Compound; System; Theory; Remark; Quadrupole coupling C_Q of ¹⁷O [MHz]; Field-gradient asymmetry η
non-crystalline InGaZnO4 formed by cooling at 270 kelvin per picosecond; "O atom (bonded to 1 In, 1 Ga and 1 Zn; 3.82 Å from the defect) at an O vacancy (charge 0; the missing O was bonded to 1 In, 1 Ga and 2 Zn; nearest metals Ga at 1.5 Å, In at 1.9 Å, Zn at 2.2 Å, Zn at 2.5 Å and In at 3.5 Å)"; r2SCAN; "such values missed their lab check; a learned potential made the glass; the sign means little, as η is near 1"; 4.24; 0.96